Within r²SCAN+rVV10, BiMgLi3Te (R3m, #160) is found to have a net spin moment of 0.00 μB per atom.

WMgNa4O6 (C2/m, #12) was studied in HSE06, where its theoretical band gap E_g equals 4.33 eV.

Within r²SCAN, Bi2YLiNaCs (Pmmn, #59) is found to have a mean atomic volume of 36.4 Å³ per atom.

ordered RhAs0.8P0.2 (Pnma, #62) was studied in r²SCAN+rVV10, where its ΔE_f equals -0.56 eV per atom.

Within r²SCAN+rVV10, TiSeF8 (P21) is found to have a net spin moment of 0.00 μB per atom.

CaSrSi2F12 (P-42m, #111) was studied in G0W0@r²SCAN, before the exciton, where its theoretical E_g (G0W0, no excitonic correction) equals 12.57 eV.

Mg2Cr3VTe8 (R-3m) was studied in r²SCAN+rVV10, where its mean atomic volume equals 27.8 Å³ per atom.

Fe3GaO6 (R3) was studied in r²SCAN+U, where its mean atomic volume equals 10.1 Å³ per atom.